interstitial H in amorphous In-Ti oxide (In:Ti = 5:1), Fermi level at the conduction band minimum, against ½H2; DD-PBE0 (remark: a learned potential made the glass; not checked against measurements; single trapped electrons weren't searched, and may be lower in hybrids); standard deviation over samples of the formation energy at the most stable site, charge +1 0.21 eV; std. dev. over samples of E_form at the lowest-energy site (charge -1, hydride sites only at charge -1) 0.13 eV
missing oxygen atom in amorphous In-Ga-Zn oxide with In, Ga and Zn in the atomic ratio 10:1:1, EF = E_CBM, μ = ½E(O2); DD-PBE0 (remark: a learned potential made the glass; not checked against measurements); standard deviation over samples of the formation energy at the most stable site, charge +2 0.15 eV
oxygen vacancy (V_O) in amorphous indium zinc oxide with In:Zn = 1:2, EF = E_CBM, μ = ½E(O2); HISS (remark: a learned potential made the glass; not checked against measurements); standard deviation over samples of the formation energy at the most stable site, charge +2 0.25 eV
interstitial H in amorphous In-Sn oxide (In:Sn = 9:1), Fermi level at the conduction band minimum, against ½H2; DFT-r2SCAN (remark: a learned potential made the glass; not checked against measurements); standard deviation over samples of the formation energy at the most stable site, charge +1 0.16 eV; std. dev. over samples of E_form at the lowest-energy site (charge -1, hydride sites only at charge -1) 0.18 eV
missing oxygen atom in amorphous In-Ga-Zn oxide with In, Ga and Zn in the atomic ratio 1:1:4, EF = E_CBM, μ = ½E(O2); DFT-HSE06 (remark: a learned potential made the glass; not checked against measurements); standard deviation over samples of the formation energy at the most stable site, charge +2 0.18 eV